Ti2Ta2Co (I4/mmm) was studied in r2SCAN with spin–orbit coupling, where its orbital moment per Ti atom (M ∥ c) equals -0.026 μ_B, its orbital moment per Ta atom (M ∥ c) equals 0.001 μ_B, its μ_orb of Ti (spins ∥ [110]) equals -0.030 μ_B, its μ_orb of Ta (spins ∥ [110]) equals 0.003 μ_B and its μ_orb of Co (spins ∥ [110]) equals 0.058 μ_B.
Within r2SCAN with spin–orbit coupling, CrZn4 (I4/m) is found to have an orbital moment per Cr atom (M ∥ c) of -0.014 μ_B and an orbital moment of Cr for a-axis magnetisation of -0.015 μ_B.
Within r2SCAN with spin–orbit coupling, La2MnCu3Ge4 (P-4m2) is found to have an orbital moment per La atom (M ∥ c) of -0.002 μ_B, an orbital moment per Mn atom (M ∥ c) of 0.008 μ_B, an orbital moment of La for a-axis magnetisation of -0.002 μ_B and an orbital moment of Mn for a-axis magnetisation of 0.007 μ_B.
Within r2SCAN with spin–orbit coupling, GeMn7N2 (P4/mmm) is found to have an orbital moment per Ge atom (M ∥ c) of 0.003 μ_B and an orbital moment of Ge for a-axis magnetisation of 0.001 μ_B.